Calculated properties

Li2TaNbO6 in C2
functional: DFT (PBEsol)
remark: doubtful: the cell and its end members may not have kept one structure
energy of mixing from LiNbO3 and LiTaO3 in the C2/m structure: 0.685 meV/atom